Relaxed structures from a DFT study of Fe on Mg's site in MgZn3Se4 (P-43m)

They can include metastable forms and reference structures, such as a clean host or a free molecule. Learned potentials proposed many of the starting structures, and made any amorphous part.

A periodic cell (FeMg5Se24Zn18, charge -4, net moment 2 μB), relaxed in DD-RSH-CAM with forces of up to 0.13 eV/Å left:
48
Lattice="-5.7376 -5.7376 5.7376 -5.7376 5.7376 5.7376 -5.7376 0 -11.4751" pbc="T T T"
Se -7.079 -1.297 -10.061
Zn -8.571 0.004 -8.636
Se -7.149 1.499 -7.218
Se -10.1 4.17 -7.056
Zn -8.038 -2.512 -6.168
Mg -5.999 -0.4 -5.96
Fe -11.325 -5.602 -5.717
Zn -8.643 2.783 -5.677
Mg -11.447 0.095 -5.606
Se -9.732 -4.166 -4.43
Se -12.79 -1.626 -4.355
Se -4.376 1.33 -4.412
Se -10.096 1.579 -4.098
Se -7.19 -1.37 -3.953
Zn -11.263 -2.997 -2.962
Zn -2.858 0.109 -2.913
Zn -5.701 2.789 -2.937
Zn -8.707 0.099 -2.771
Zn -5.722 -2.864 -2.737
Zn -12.058 3.282 -2.247
Se -13.137 1.005 -1.726
Se -4.2 -1.39 -1.467
Se -9.792 4.365 -1.514
Se -9.989 -1.516 -1.397
Se -7.162 1.492 -1.385
Mg -11.594 -0.038 -0.121
Zn -8.594 -2.978 0.013
Mg -5.715 -0.033 0.019
Zn -8.589 2.94 0.021
Se -7.293 -1.4 1.442
Se -10.123 1.499 1.389
Se -4.293 1.48 1.439
Se -12.889 -1.506 1.463
Se -7.193 4.269 1.531
Zn -14.222 0.134 2.797
Zn -8.7 0.066 2.838
Zn -5.796 -2.719 2.939
Zn -5.723 2.856 2.942
Se -10.013 -1.496 4.215
Se -7.136 -4.29 4.257
Se -4.334 -1.309 4.302
Se -7.271 1.442 4.327
Se -12.761 1.362 4.431
Zn -8.562 -2.888 5.688
Zn -8.514 3.032 5.814
Mg -11.19 -0.108 6.001
Se -10.035 1.746 7.22
Zn -8.962 -0.427 8.259

A periodic cell (FeMg5Se24Zn18, charge -3, net moment 1 μB), relaxed in DD-RSH-CAM:
48
Lattice="-5.7376 -5.7376 5.7376 -5.7376 5.7376 5.7376 -5.7376 0 -11.4751" pbc="T T T"
Se -7.169 -1.428 -10.04
Se -10.032 -1.478 -7.174
Se -7.185 1.442 -7.222
Zn -8.626 2.868 -5.809
Zn -8.628 -2.897 -5.685
Mg -5.748 -0.003 -5.749
Se -10.05 -4.328 -4.31
Se -7.186 -1.44 -4.264
Se -10.03 1.49 -4.29
Zn -11.431 -2.895 -2.903
Zn -5.73 -2.856 -2.854
Zn -8.615 0.033 -2.875
Zn -2.845 0.027 -2.854
Zn -11.531 2.88 -2.886
Se -7.193 -4.28 -1.45
Se -12.95 1.458 -1.45
Se -10.021 4.276 -1.475
Se -4.261 -1.462 -1.435
Se -10.021 -1.441 -1.443
Se -7.183 1.465 -1.444
Zn -8.601 -2.853 0.008
Mg -11.492 0.012 -0.006
Mg -5.724 0.003 0.012
Zn -8.607 2.879 -0.004
Se -10.032 -4.282 1.443
Se -12.955 -1.468 1.422
Se -4.256 1.451 1.448
Se -7.189 -1.438 1.46
Se -10.03 1.468 1.45
Se -7.19 4.269 1.463
Zn -11.496 -2.86 2.844
Zn -14.361 0.027 2.835
Zn -5.775 -2.901 2.897
Zn -2.862 -0.058 2.856
Zn -8.602 0.031 2.873
Zn -5.69 2.872 2.876
Se -7.167 -4.325 4.302
Se -10.045 -1.441 4.26
Se -7.194 1.488 4.292
Se -4.307 4.295 4.292
Zn -8.579 -2.887 5.679
Mg -11.478 0.008 5.749
Mg -5.743 0.002 5.739
Fe -5.734 5.718 5.727
Zn -8.588 2.88 5.8
Se -7.179 -1.482 7.175
Se -10.027 1.45 7.208
Zn -8.612 -0.051 8.611

A periodic cell (FeMg5Se24Zn18, charge +3, net moment 1 μB), relaxed in DD-RSH-CAM:
48
Lattice="-5.7376 -5.7376 5.7376 -5.7376 5.7376 5.7376 -5.7376 0 -11.4751" pbc="T T T"
Se -7.202 1.461 -7.194
Zn -8.576 -2.865 -5.783
Mg -5.742 0 -5.726
Zn -8.586 2.878 -5.703
Se -10.006 -4.304 -4.303
Se -7.207 -1.477 -4.283
Se -9.997 1.462 -4.286
Zn -11.504 -2.875 -2.865
Zn -8.585 -0.014 -2.864
Zn -2.898 -0.034 -2.894
Zn -11.396 2.89 -2.876
Zn -5.727 2.851 -2.869
Se -7.189 -4.276 -1.485
Se -9.991 -1.495 -1.489
Se -15.739 -1.434 -1.454
Se -4.304 -1.45 -1.465
Se -12.906 1.478 -1.499
Se -7.196 1.47 -1.466
Se -10.005 4.307 -1.458
Zn -8.599 -2.904 -0.011
Mg -11.439 0.002 -0.034
Mg -5.76 0 0.014
Zn -8.596 2.871 -0.013
Se -12.896 -1.448 1.442
Se -1.467 -1.442 1.443
Se -9.992 1.468 1.446
Se -7.191 4.31 1.44
Se -10.01 -4.278 1.461
Se -7.202 -1.499 1.466
Se -4.294 1.478 1.475
Zn -5.701 -2.879 2.848
Zn -8.609 -0.022 2.84
Zn -11.469 2.849 2.842
Zn -14.3 -0.037 2.872
Zn -2.886 0.042 2.877
Zn -5.795 2.892 2.853
Se -7.201 -4.304 4.291
Se -9.994 -1.473 4.262
Se -4.272 -1.468 4.263
Se -7.198 1.461 4.26
Mg -11.456 0.002 5.702
Mg -5.73 -0.001 5.728
Zn -8.61 2.876 5.673
Zn -8.625 -2.862 5.759
Se -7.191 -1.467 7.191
Se -9.996 1.464 7.176
Zn -8.576 0.038 8.577
Fe -11.471 0.004 11.464

A periodic cell (FeMg5Se24Zn18, charge +3, net moment 3 μB), relaxed in DD-RSH-CAM with forces of up to 0.11 eV/Å left:
48
Lattice="-5.7376 -5.7376 5.7376 -5.7376 5.7376 5.7376 -5.7376 0 -11.4751" pbc="T T T"
Se -7.225 1.486 -7.205
Zn -8.598 -2.886 -5.795
Mg -5.754 0.011 -5.736
Zn -8.598 2.876 -5.713
Se -10.058 -4.323 -4.343
Se -7.226 -1.488 -4.297
Se -10.012 1.461 -4.298
Zn -11.504 -2.888 -2.879
Zn -14.328 0.021 -2.882
Zn -8.601 -0.012 -2.883
Zn -2.871 -0.029 -2.878
Zn -11.419 2.878 -2.884
Se -7.2 -4.284 -1.496
Se -10.008 -1.494 -1.502
Se -4.291 -1.45 -1.463
Se -12.912 1.49 -1.505
Se -7.209 1.458 -1.473
Se -10.015 4.299 -1.465
Zn -8.598 -2.885 -0.014
Mg -11.451 0.003 -0.043
Mg -5.747 0.001 0.022
Zn -8.597 2.891 -0.013
Se -12.909 -1.452 1.442
Se -1.41 -1.405 1.404
Se -7.185 4.297 1.446
Se -9.998 -4.283 1.476
Se -7.193 -1.498 1.483
Se -9.989 1.459 1.453
Se -4.287 1.489 1.483
Zn -11.467 2.869 2.846
Zn -11.465 -2.867 2.867
Zn -5.693 -2.89 2.857
Zn -14.325 -0.03 2.854
Zn -8.595 -0.015 2.859
Zn -2.871 0.022 2.86
Zn -5.775 2.879 2.861
Se -4.257 -1.451 4.248
Se -7.14 -4.324 4.323
Se -9.974 -1.485 4.28
Se -7.186 1.46 4.275
Mg -11.444 0.011 5.716
Mg -5.731 -0.029 5.728
Zn -8.599 2.874 5.686
Zn -8.601 -2.887 5.771
Se -7.206 -1.451 7.207
Se -9.972 1.487 7.184
Se -10.054 -1.403 10.052
Fe -11.469 -0.003 11.466

A periodic cell (FeMg5Se24Zn18, charge -4, net moment 2 μB), relaxed in DD-RSH-CAM:
48
Lattice="-5.7376 -5.7376 5.7376 -5.7376 5.7376 5.7376 -5.7376 0 -11.4751" pbc="T T T"
Se -7.152 -1.395 -10.046
Se -7.206 1.44 -7.244
Se -10.044 -1.506 -7.124
Mg -5.827 -0.067 -5.786
Zn -8.642 2.842 -5.802
Zn -8.557 -2.922 -5.706
Se -4.342 1.405 -4.356
Se -10.057 -4.258 -4.278
Se -7.196 -1.473 -4.222
Se -10.054 1.542 -4.232
Zn -5.79 2.82 -2.958
Zn -11.449 -2.815 -2.857
Zn -8.526 0.133 -2.875
Zn -2.849 0.077 -2.874
Zn -11.534 2.958 -2.82
Se -9.928 -1.413 -1.472
Se -4.275 -1.435 -1.477
Se -12.952 1.386 -1.52
Se -9.953 4.313 -1.458
Se -7.118 1.499 -1.344
Mg -11.527 -0.055 -0.062
Zn -8.591 -2.913 0.004
Zn -8.592 2.875 0.048
Mg -5.681 -0.025 0.098
Se -12.994 -1.472 1.416
Se -10.095 1.466 1.389
Se -7.204 -1.48 1.467
Se -4.213 1.466 1.477
Se -7.179 4.282 1.503
Zn -14.335 0.1 2.82
Zn -8.599 0.079 2.8
Zn -5.728 -2.904 2.862
Zn -2.893 -0.115 2.89
Zn -11.492 2.823 2.892
Zn -5.7 2.854 2.883
Se -10.044 -1.449 4.136
Se -7.202 -4.268 4.292
Se -7.26 1.537 4.295
Se -4.358 4.277 4.335
Se -12.871 1.398 4.352
Fe -5.746 -5.684 5.737
Zn -8.628 -2.812 5.667
Mg -5.709 0.101 5.691
Mg -11.39 -0.084 5.775
Zn -8.638 2.949 5.822
Se -7.126 -1.446 7.098
Se -9.97 1.385 7.216
Zn -8.606 -0.189 8.603
